compound	symmetry	system	method	result
ZrCr2Al4	No. 139	-	r2SCAN	lattice constant a 6.455 angstrom; c-axis lattice parameter 4.997 angstrom
HfTaS2Se2	No. 164	iodine at the selenium position (I_{Se}), 1-in-8 replacement	r²SCAN+D3(BJ)	lattice constant a 3.601 angstrom; c-axis lattice parameter 12.27 angstrom; mean distance between the dopant and its 3 nearest neighbours 2.939 angstrom; relative change in mean atomic volume 3.529 %